{"formula": "YIrP", "sg": "P213", "xc": "r²SCAN", "first-neighbor distance r(Ir–P) [Å]": 2.27, "first-neighbor distance r(Y–P) [Å]": 2.87}